{"formula": "bare monoclinic ZrO₂(-111)", "case": "reaction N2H4 → NHNH2* + H* (dissociative adsorption), slab area 1.33 nm² per cell", "xc": "r2SCAN+rVV10", "remark": "charges from the smooth valence density", "Bader charge of the reacting Zr atom at the transition state [e]": 2.60, "Bader charge of the reacting O atom at the transition state [e]": -1.30, "Bader charge of the reacting N atom at the transition state [e]": -0.93, "Bader charge of the reacting H atom at the transition state [e]": 0.58}